Relaxed structures from a DFT study of these cases:
- the reaction Zr* + PMe3(g) → Zr(PMe3)* at a top Zr atom (originally bonded to 6 F; already out on the surface, 6.4 Å from its lattice site) on fluorinated monoclinic ZrO2(-111), with 18.0 F per nm²
- the reaction Zr(PMe3)* + 4 F* → Zr vacancy + ZrF4(PMe3)(g) at a top Zr atom (originally bonded to 6 F; already out on the surface, 6.4 Å from its lattice site) on fluorinated monoclinic ZrO2(-111), with 18.0 F per nm²
- the reaction Zr* + 4 F* → Zr vacancy + ZrF4(g) at a top Zr atom (originally bonded to 6 F; already out on the surface, 6.4 Å from its lattice site) on fluorinated monoclinic ZrO2(-111), with 18.0 F per nm²
- the reaction Zr* + 4 F* + PMe3(g) → Zr vacancy + ZrF4(PMe3)(g) at a top Zr atom (originally bonded to 6 F; already out on the surface, 6.4 Å from its lattice site) on fluorinated monoclinic ZrO2(-111), with 18.0 F per nm²
- a top Zr atom (originally bonded to 6 F; already out on the surface, 6.4 Å from its lattice site) carrying 1 PMe3 on fluorinated monoclinic ZrO2(-111), with 18.0 F per nm²

They can include metastable forms and reference structures, such as a clean host or a free molecule. Learned potentials proposed many of the starting structures, and made any amorphous part.

A slab (C3F48H9O48PZr36), relaxed in r2SCAN+rVV10 with the first 48 atoms held:
145
Lattice="11.9703 0 0 -4.9808 11.1149 0 0 0 30" pbc="T T F"
F 9.416 1.998 6.005
F 3.769 5.708 6.004
F -1.879 9.416 6
F 6.556 1.361 6.582
F 0.907 5.067 6.582
F 7.224 8.771 6.582
F 2.499 2.951 6.812
F 8.819 6.657 6.812
F 3.168 10.36 6.813
F -0.054 2.424 6.918
F 6.268 6.127 6.92
F 0.618 9.832 6.919
F 1.662 0.015 7.116
F 7.983 3.722 7.116
F 2.332 7.427 7.116
F 10.669 0.321 7.457
F 5.018 4.027 7.457
F -0.633 7.733 7.457
Zr 9.733 2.516 7.792
Zr 4.082 6.221 7.793
Zr -1.568 9.925 7.79
O 4.276 0.652 7.855
O -1.375 4.358 7.854
O 4.945 8.062 7.856
Zr 6.382 0.217 8.083
Zr 0.73 3.923 8.081
Zr 7.05 7.628 8.082
Zr 3.832 2.529 8.253
Zr -1.818 6.235 8.253
Zr 4.502 9.94 8.254
F 8.421 0.907 8.529
F 2.77 4.612 8.528
F -2.88 8.319 8.529
Zr 0.496 0.382 8.725
Zr 6.815 4.087 8.724
Zr 1.165 7.793 8.724
F 1.828 2.098 8.913
F 8.149 5.802 8.914
F 2.499 9.507 8.915
O 5.924 2.207 8.965
O 0.273 5.912 8.964
O 6.593 9.617 8.966
O -0.662 2.122 9.224
O 5.658 5.827 9.225
O 0.008 9.533 9.225
O 8.57 3.279 9.473
O 2.92 6.984 9.473
O -2.73 10.69 9.473
O 3.825 2.967 10.218
O -1.801 6.641 10.204
O 4.533 10.406 10.191
O 6.641 0.247 10.512
O 1.01 3.915 10.543
O 7.344 7.651 10.511
O 0.226 0.296 10.83
O 6.551 4.013 10.835
O 0.892 7.706 10.839
Zr -0.059 5.715 11.144
Zr 6.218 9.417 11.114
Zr 5.511 2.054 11.15
O 4.92 7.869 11.222
O 4.238 0.459 11.312
Zr -0.259 2.353 11.297
Zr 6.031 6.067 11.318
Zr 0.378 9.781 11.339
O -1.376 4.15 11.368
Zr 8.623 3.569 11.548
Zr 2.954 7.227 11.53
Zr -2.691 10.977 11.534
O 9.739 1.74 11.62
O 4.087 5.436 11.579
O -1.585 9.144 11.569
Zr 8.418 0.175 11.72
Zr -2.861 7.562 11.749
Zr 2.798 3.857 11.879
O 2.438 9.351 12.011
O 1.764 1.887 12.122
O 8.084 5.623 12.068
O 7.302 1.977 12.314
O 1.699 5.668 12.322
O -3.99 9.374 12.361
O 4.504 2.916 12.744
O -1.158 6.638 12.678
O 5.151 10.292 12.677
F -0.257 2.533 13.396
O 6.021 6.406 13.396
O 0.455 10.086 13.431
O 3.462 7.639 13.563
O 8.788 3.727 13.681
O -2.301 11.007 13.66
O 8.123 0.078 13.922
O -3.236 7.429 13.916
O 2.364 3.692 14.047
F 0.896 7.513 14.085
Zr 2.215 9.246 14.112
Zr 7.738 5.462 14.176
O 0.2 0.054 14.31
Zr 1.467 1.693 14.324
F -0.034 5.049 14.35
Zr 7.747 2.166 14.5
Zr -3.515 9.452 14.524
O 6.483 3.846 14.555
F 6.29 8.809 14.576
Zr 5.255 10.832 14.602
F 5.708 1.342 14.684
Zr -1.185 6.905 14.653
Zr 4.525 3.411 14.841
F 9.815 1.641 14.994
O 4 5.354 15.022
Zr 1.839 5.556 15.048
Zr 4.859 7.138 14.979
O -1.486 8.863 15.074
Zr -0.669 10.756 15.175
F 3.374 1.674 15.274
F 3.98 9.327 15.385
F 9.421 5.623 15.524
F 6.692 6.256 15.791
F 1.204 9.76 15.804
F 0.684 2.284 15.948
F 2.721 7.277 15.909
F -2.813 10.807 15.994
F 0.146 6.586 16.19
F 7.681 2.015 16.408
F 7.913 8.68 16.486
F 5.84 10.517 16.62
F 4.83 3.214 16.715
F 1.903 4.62 16.668
F 5.202 7.827 16.948
F 4.559 0.04 17.017
H 2.84 10.618 17.504
Zr 6.564 9.065 18.022
H 2.759 7.886 18.261
H 8.739 0.713 18.41
C 3.167 10.917 18.5
H 7.257 0.007 19.096
F 7.273 10.474 19.071
F 6.862 7.641 19.239
P 4.148 9.586 19.238
C 3.04 8.152 19.28
H 3.551 7.3 19.73
H 2.139 8.383 19.852
C 4.39 10.07 20.972
H 5.001 10.972 21.011
H 4.916 9.276 21.502
H 3.431 10.258 21.458
